B26Cr18Fe56 glass was studied in r2SCAN meta-GGA (remark: a learned potential made the glass), where its harmonic heat capacity (100 K) equals 0.230 J/(g K), its harmonic heat capacity (150 K) equals 0.337 J/(g K), its harmonic heat capacity (200 K) equals 0.405 J/(g K), its harmonic heat capacity (250 K) equals 0.450 J/(g K), its harmonic heat capacity (300 K) equals 0.480 J/(g K) and its harmonic heat capacity (400 K) equals 0.516 J/(g K).
Within r²SCAN+rVV10, amorphous As30Ge24S26Se20 (remark: a learned potential made the glass) is found to have a harmonic heat capacity (100 K) of 0.236 J/(g K), a harmonic heat capacity (150 K) of 0.296 J/(g K), a harmonic heat capacity (200 K) of 0.329 J/(g K), a harmonic heat capacity (250 K) of 0.348 J/(g K), a harmonic heat capacity (300 K) of 0.360 J/(g K) and a harmonic heat capacity (400 K) of 0.372 J/(g K).
Within r²SCAN+rVV10, amorphous Zr0.6Ba0.4O1.6 (remark: a learned potential made the glass) is found to have a harmonic heat capacity (100 K) of 0.185 J/(g K), a harmonic heat capacity (150 K) of 0.263 J/(g K), a harmonic heat capacity (200 K) of 0.319 J/(g K), a harmonic heat capacity (250 K) of 0.358 J/(g K), a harmonic heat capacity (300 K) of 0.386 J/(g K) and a harmonic heat capacity (400 K) of 0.421 J/(g K).
amorphous Zr0.72Ta0.21Lu0.07O2.07 was studied in r²SCAN+rVV10 (remark: a learned potential made the glass), where its harmonic heat capacity (100 K) equals 0.155 J/(g K), its harmonic heat capacity (150 K) equals 0.239 J/(g K), its harmonic heat capacity (200 K) equals 0.305 J/(g K), its harmonic heat capacity (250 K) equals 0.353 J/(g K), its harmonic heat capacity (300 K) equals 0.389 J/(g K) and its harmonic heat capacity (400 K) equals 0.434 J/(g K).
Within r²SCAN+rVV10, amorphous Si0.5B0.21La0.17Sr0.12O1.69 (remark: a learned potential made the glass) is found to have a harmonic heat capacity (100 K) of 0.235 J/(g K), a harmonic heat capacity (150 K) of 0.341 J/(g K), a harmonic heat capacity (200 K) of 0.426 J/(g K), a harmonic heat capacity (250 K) of 0.495 J/(g K), a harmonic heat capacity (300 K) of 0.553 J/(g K) and a harmonic heat capacity (400 K) of 0.640 J/(g K).
Within r²SCAN+rVV10, amorphous SiZrOxNy (Si:Zr = 87:13, O:N = 43:57) (remark: a learned potential made the glass) is found to have a harmonic heat capacity (500 K) of 0.844 J/(g K) and a harmonic heat capacity (600 K) of 0.901 J/(g K).
Al8Cu46Zr46 glass was studied in r2SCAN meta-GGA (remark: a learned potential made the glass), where its harmonic heat capacity (100 K) equals 0.227 J/(g K), its harmonic heat capacity (150 K) equals 0.279 J/(g K), its harmonic heat capacity (200 K) equals 0.303 J/(g K), its harmonic heat capacity (250 K) equals 0.315 J/(g K), its harmonic heat capacity (300 K) equals 0.322 J/(g K) and its harmonic heat capacity (400 K) equals 0.330 J/(g K).
amorphous HfLaSiBaOxNy (Hf:La:Si:Ba = 58:28:8:6, O:N = 86:14) was studied in r²SCAN+rVV10 (remark: a learned potential made the glass), where its harmonic heat capacity (100 K) equals 0.134 J/(g K), its harmonic heat capacity (150 K) equals 0.191 J/(g K), its harmonic heat capacity (200 K) equals 0.234 J/(g K), its harmonic heat capacity (250 K) equals 0.266 J/(g K), its harmonic heat capacity (300 K) equals 0.289 J/(g K) and its harmonic heat capacity (400 K) equals 0.318 J/(g K).
amorphous B0.68Na0.17P0.15O1.48 was studied in r²SCAN+rVV10 (remark: a learned potential made the glass), where its harmonic heat capacity (500 K) equals 1.15 J/(g K) and its harmonic heat capacity (600 K) equals 1.24 J/(g K).
amorphous Ni65Zn35 was studied in r2SCAN meta-GGA (remark: a learned potential made the glass; some cells are partly ordered), where its harmonic heat capacity (500 K) equals 0.398 J/(g K) and its harmonic heat capacity (600 K) equals 0.401 J/(g K).
amorphous Zr0.61Ti0.39O2 was studied in r²SCAN+rVV10 (remark: a learned potential made the glass), where its harmonic heat capacity (100 K) equals 0.191 J/(g K), its harmonic heat capacity (150 K) equals 0.309 J/(g K), its harmonic heat capacity (200 K) equals 0.403 J/(g K), its harmonic heat capacity (250 K) equals 0.473 J/(g K), its harmonic heat capacity (300 K) equals 0.524 J/(g K) and its harmonic heat capacity (400 K) equals 0.588 J/(g K).
Within r²SCAN+rVV10, amorphous Si44Se56 (remark: a learned potential made the glass) is found to have a harmonic heat capacity (100 K) of 0.230 J/(g K), a harmonic heat capacity (150 K) of 0.295 J/(g K), a harmonic heat capacity (200 K) of 0.339 J/(g K), a harmonic heat capacity (250 K) of 0.367 J/(g K), a harmonic heat capacity (300 K) of 0.386 J/(g K) and a harmonic heat capacity (400 K) of 0.408 J/(g K).
Within r²SCAN+rVV10, amorphous LaAlOxNy (La:Al = 52:48, O:N = 71:29) (remark: a learned potential made the glass) is found to have a harmonic heat capacity (500 K) of 0.485 J/(g K) and a harmonic heat capacity (600 K) of 0.501 J/(g K).
Within r²SCAN+rVV10, amorphous Nb26Pb16Te58 oxide (remark: a learned potential made the glass) is found to have a harmonic heat capacity (500 K) of 0.410 J/(g K) and a harmonic heat capacity (600 K) of 0.423 J/(g K).
amorphous Ge14S47Se23Te16 was studied in r²SCAN+rVV10 (remark: a learned potential made the glass), where its harmonic heat capacity (100 K) equals 0.239 J/(g K), its harmonic heat capacity (150 K) equals 0.294 J/(g K), its harmonic heat capacity (200 K) equals 0.326 J/(g K), its harmonic heat capacity (250 K) equals 0.346 J/(g K), its harmonic heat capacity (300 K) equals 0.358 J/(g K) and its harmonic heat capacity (400 K) equals 0.371 J/(g K).
Al7Co58Nb18Si17 glass was studied in r2SCAN meta-GGA (remark: a learned potential made the glass; some cells are partly ordered), where its harmonic heat capacity (500 K) equals 0.417 J/(g K) and its harmonic heat capacity (600 K) equals 0.422 J/(g K).
Within r²SCAN+rVV10, amorphous In0.74Sn0.26O1.63 (remark: a learned potential made the glass) is found to have a harmonic heat capacity (100 K) of 0.163 J/(g K), a harmonic heat capacity (150 K) of 0.236 J/(g K), a harmonic heat capacity (200 K) of 0.292 J/(g K), a harmonic heat capacity (250 K) of 0.333 J/(g K), a harmonic heat capacity (300 K) of 0.363 J/(g K) and a harmonic heat capacity (400 K) of 0.399 J/(g K).
amorphous In59Ga30Ge11 oxide was studied in r²SCAN+rVV10 (remark: a learned potential made the glass), where its harmonic heat capacity (100 K) equals 0.178 J/(g K), its harmonic heat capacity (150 K) equals 0.259 J/(g K), its harmonic heat capacity (200 K) equals 0.322 J/(g K), its harmonic heat capacity (250 K) equals 0.368 J/(g K), its harmonic heat capacity (300 K) equals 0.402 J/(g K) and its harmonic heat capacity (400 K) equals 0.446 J/(g K).
Within r2SCAN meta-GGA, Co49Hf16Ni27Ta8 glass (remark: a learned potential made the glass) is found to have a harmonic heat capacity (500 K) of 0.277 J/(g K) and a harmonic heat capacity (600 K) of 0.279 J/(g K).
amorphous Ge35Sb14Se29Te22 was studied in r²SCAN+rVV10 (remark: a learned potential made the glass), where its harmonic heat capacity (500 K) equals 0.263 J/(g K) and its harmonic heat capacity (600 K) equals 0.264 J/(g K).
Within r²SCAN+rVV10, amorphous Ti–Zr–O (28.3 at.% Ti, 5 at.% Zr and 66.7 at.% O) (remark: a learned potential made the glass) is found to have a harmonic heat capacity (500 K) of 0.761 J/(g K) and a harmonic heat capacity (600 K) of 0.790 J/(g K).
Within r2SCAN meta-GGA, B10Co8Fe82 glass (remark: a learned potential made the glass) is found to have a harmonic heat capacity (500 K) of 0.463 J/(g K) and a harmonic heat capacity (600 K) of 0.469 J/(g K).
amorphous Ti0.82La0.18O1.91 was studied in r²SCAN+rVV10 (remark: a learned potential made the glass), where its harmonic heat capacity (500 K) equals 0.680 J/(g K) and its harmonic heat capacity (600 K) equals 0.704 J/(g K).
Within r²SCAN+rVV10, amorphous Si72Y28 oxynitride with 23% N (remark: a learned potential made the glass) is found to have a harmonic heat capacity (500 K) of 0.760 J/(g K) and a harmonic heat capacity (600 K) of 0.805 J/(g K).